Q: What does r2SCAN give for interstitial hydrogen at an intrinsic stacking fault on the (111) plane of zinc selenide (F4̄3m) (in the q = +1 charge state)?
A: The Bader charge of H (on the lowest site in the fault) is -0.10 e, the distance from H to its nearest atom (on the lowest site in the fault) is 1.472 Å, the Bader charge of H (far from the fault) is -0.11 e and the distance from H to its nearest atom (far from the fault) is 1.473 Å.

Q: What does r2SCAN give for substitutional H on an O site (H_O) in low-density amorphous InGaZnO₄ (5.53 g/cm³) (one H–Ga bond (1.66 Å) and one H–Zn bond (1.75 Å), first O neighbour of H at 2.65 Å, defect in the 0 charge state) (remark: a learned potential made the glass)?
A: The Bader charge of H is -0.47 e.

Q: What does r2SCAN give for a single H atom inserted into amorphous Ti₃₇Al₂₇C₃₆ (in one cell, at the highest saddle of the easiest endless path, with nearby atoms Al 1.69, Ti 1.86, Al 2.01 Å away) (remark: a learned potential made the glass)?
A: The Bader charge of H is -0.88 e, the rough partial volume of H is 1.4 Å³ and the largest displacement of a host atom (one of Al) is 0.49 Å.

Task: estimate the r2SCAN result for an O vacancy filled by one H in amorphous In-Ga-Zn oxide, In:Ga:Zn atomic ratio 1:1:2 (q = 0, H–In = 1.80 Å, nearest O at 2.41 Å from H) (remark: a learned potential made the glass).
Answer: Bader charge of H -0.42 e

Task: estimate the r2SCAN result for migration of the H interstitial in hafnium carbide (Fm3̄m) (at the top of the highest barrier on the 3D diffusion pathway, 4 C and 4 Hf neighboring H).
Answer: Bader charge of H -0.24 e and Bader volume of H 3.2 Å³

Q: What does r2SCAN give for an O vacancy with one H inside, in amorphous GaZnO (cation ratio Ga:Zn = 2:1) (one H–Ga bond (1.67 Å) and one H–Zn bond (1.79 Å), first O neighbour of H at 2.51 Å, defect in the 0 charge state) (remark: a learned potential made the glass)?
A: The Bader charge of H is -0.46 e.

Task: estimate the r2SCAN result for an O vacancy with one H inside, in amorphous GaZnO (cation ratio Ga:Zn = 1:5) (charge state 0, H–Zn bonds 1.74 and 1.80 Å, H–Ga bond 2.15 Å, shortest H–O distance 2.55 Å) (remark: a learned potential made the glass).
Answer: Bader charge of H -0.45 e

Q: What does r2SCAN give for an O vacancy filled by one H in amorphous In-Ga-Zn oxide, In:Ga:Zn atomic ratio 1:4:1 (defect charge 0, H bridging two Ga at 1.62 and 1.88 Å, H to nearest O 2.54 Å) (remark: a learned potential made the glass)?
A: The Bader charge of H is -0.47 e.

Task: estimate the r²SCAN (VASP) result for H interstitial at the (111) coherent twin boundary in gallium arsenide (F4̄3m) (rotation twin, q = +1).
Answer: Bader charge of H (on the lowest site in the fault) -0.3 e, shortest H-As distance (on the lowest site in the fault) 1.541 Å, Bader charge of H (far from the fault) -0.3 e and shortest H-As distance (far from the fault) 1.537 Å

Q: What does r2SCAN give for an O vacancy holding one H in amorphous Ga2O3 (charge 0, with H bonded to Ga at 1.56 Å, and 2.51 Å from the nearest O) (remark: a learned potential made the glass)?
A: The Bader charge of H is -0.43 e.

Task: estimate the r2SCAN result for an O vacancy with one H inside, in amorphous InGaO (cation ratio In:Ga = 1:2) (defect charge 0, H bridging two In at 1.79 and 2.27 Å, H to nearest O 2.29 Å) (remark: a learned potential made the glass).
Answer: Bader charge of H -0.40 e

Task: estimate the r2SCAN result for interstitial H in amorphous In-Zn oxide (In:Zn = 1:2) (charge 0, with H bonded to Zn at 2.16 Å, and 2.24 Å from the nearest O) (remark: a learned potential made the glass).
Answer: Bader charge of H -0.08 e

Task: estimate the r2SCAN result for migration of the H interstitial in tungsten carbide (P6̄m2) (highest-lying saddle configuration for diffusion in 3D, hydrogen neighboured by 1 C, host carbon dislodged from lattice sites).
Answer: Bader charge of H -0.28 e and Bader volume of H 2.4 Å³

Task: estimate the r2SCAN result for interstitial H at the (110) antiphase boundary in indium arsenide (F4̄3m) (after in-plane rigid-body translation from the ideal configuration, in the +1 charge state).
Answer: Bader charge of H (on the lowest site in the fault) -0.44 e, distance from H to its nearest atom (on the lowest site in the fault) 1.844 Å, Bader charge of H (far from the fault) -0.32 e and distance from H to its nearest atom (far from the fault) 1.534 Å

Task: estimate the r2SCAN result for hydrogen trapped by the titanium vacancy in TiAlN₂ (I4₁/amd) (H-N coordination number 1, one Al leaves its site to form the antisite Al_Ti).
Answer: Bader charge of H 0.48 e and Bader volume of H 2.2 Å³

Q: What does r2SCAN give for H migration by the interstitial mechanism in ZrSi2 (Cmcm) (at the highest saddle for diffusion in three dimensions, H next to 2 Si and 2 Zr)?
A: The Bader charge of H is -0.70 e and the Bader volume of H is 4.8 Å³.

Q: What does r2SCAN give for a H interstitial defect (Hᵢ) in Ti₂AlN (P6₃/mmc) (site of lowest ZPE-uncorrected energy, 1 Al and 3 Ti around H)?
A: The Bader charge of H is -0.95 e and the Bader volume of H is 6.4 Å³.

Task: estimate the r2SCAN result for an O vacancy filled by one H in amorphous In-Ga-Zn oxide, In:Ga:Zn atomic ratio 5:1:6 (one H–Zn bond (1.73 Å) and one H–In bond (2.06 Å), first O neighbour of H at 2.51 Å, defect in the 0 charge state) (remark: a learned potential made the glass).
Answer: Bader charge of H -0.48 e

Task: estimate the r2SCAN result for interstitial hydrogen at an intrinsic stacking fault on the (111) plane of cadmium telluride (F4̄3m) (in the q = +1 charge state).
Answer: Bader charge of H (on the lowest site in the fault) -0.23 e, distance from H to its nearest atom (on the lowest site in the fault) 1.672 Å, Bader charge of H (far from the fault) -0.24 e and distance from H to its nearest atom (far from the fault) 1.673 Å

Q: What does r2SCAN give for H at an interstitial site in amorphous In-Zn oxide (In:Zn = 1:1 at. ratio) (defect charge 0, H bridging two Zn at 1.82 and 1.82 Å, H to nearest O 2.35 Å) (remark: a learned potential made the glass)?
A: The Bader charge of H is -0.21 e.

Task: estimate the r2SCAN result for an O vacancy filled by one H in amorphous In-Ga-Zn oxide, In:Ga:Zn atomic ratio 1:3:6 (charge 0, with H bonded to Zn at 1.82 Å, Ga at 1.85 Å, In at 2.05 Å, and 2.44 Å from the nearest O) (remark: a learned potential made the glass).
Answer: Bader charge of H -0.49 e

Q: What does r2SCAN give for an O vacancy holding one H in amorphous In-Ga-Zn oxide (In:Ga:Zn = 1:2:1) (charge 0, with H bonded to Ga at 1.64 Å, Ga at 1.83 Å, and 2.60 Å from the nearest O) (remark: a learned potential made the glass)?
A: The Bader charge of H is -0.46 e.

Task: estimate the r2SCAN result for an O vacancy filled by one H in amorphous In-Ga-Zn oxide, In:Ga:Zn atomic ratio 3:1:1 (defect charge 0, H bridging two In at 1.79 and 2.29 Å, H to nearest O 2.71 Å) (remark: a learned potential made the glass).
Answer: Bader charge of H -0.45 e

Task: estimate the r2SCAN result for a single H atom inserted into amorphous Ta₄N₅ (single supercell, highest TS on the easiest percolation path, d(Ta) = 1.72, 1.80, 2.00 Å) (remark: a learned potential made the glass).
Answer: Bader charge of H -0.47 e, rough partial volume of H 2.3 Å³ and largest displacement of a host atom (one of N) 0.23 Å

Q: What does r2SCAN give for a single H atom inserted into amorphous Ru₅₀Ta₅₀ (single supercell, highest TS on the easiest percolation path, d(Ta) = 1.83, 1.85, 1.88 Å) (remark: a learned potential made the glass)?
A: The Bader charge of H is -0.61 e, the rough partial volume of H is 2.7 Å³ and the largest displacement of a host atom (one of Ta) is 0.11 Å.

Task: estimate the r2SCAN result for a single H atom inserted into amorphous TaN (in one cell, at the most stable site, with nearby atoms Ta 1.86, Ta 1.92, N 2.23 Å away) (remark: a learned potential made the glass).
Answer: Bader charge of H -0.44 e, rough partial volume of H 3.0 Å³ and largest displacement of a host atom (one of N) 0.40 Å

Task: estimate the r2SCAN result for interstitial H in VN (P-6m2) (most stable site, H next to 3 V and 6 N).
Answer: Bader charge of H -0.33 e and Bader volume of H 2.8 Å³

Task: estimate the r2SCAN result for an O vacancy holding one H in amorphous In-Sn-Zn oxide (In:Sn:Zn = 3:1:2) (charge 0, with H bonded to Zn at 1.61 Å, In at 2.04 Å, and 2.47 Å from the nearest O) (remark: a learned potential made the glass).
Answer: Bader charge of H -0.41 e

Task: estimate the r2SCAN result for migration of the H interstitial in trimolybdenum silicide (Pm3̄n) (at the top of the highest barrier on the 3D diffusion pathway, 1 Si and 2 Mo neighboring H).
Answer: Bader charge of H -0.61 e and Bader volume of H 3.8 Å³

Q: What does r2SCAN give for an extra H atom in amorphous Cu50Zr50 (in one cell, at the most stable site, with nearby atoms Zr 2.03, Zr 2.06, Zr 2.08, Zr 2.09 Å away) (remark: a learned potential made the glass)?
A: The Bader charge of H is -0.78 e, the rough partial volume of H is 1.6 Å³, the change in the cell's magnetic moment on adding H is -0.14 μB and the largest displacement of a host atom (one of Zr) is 0.06 Å.

Q: What does r2SCAN give for an O vacancy holding one H in amorphous In-Ga-Zn oxide (In:Ga:Zn = 2:1:1) (charge 0, with H bonded to Ga at 1.57 Å, Ga at 1.99 Å, and 2.46 Å from the nearest O) (remark: a learned potential made the glass)?
A: The Bader charge of H is -0.44 e.

Q: What does r2SCAN give for hydrogen trapped by the silicon vacancy in ruthenium monosilicide (Pm3̄m) (H coordinated by 2 Ru and 2 Si)?
A: The Bader charge of H is -0.11 e and the Bader volume of H is 3.8 Å³.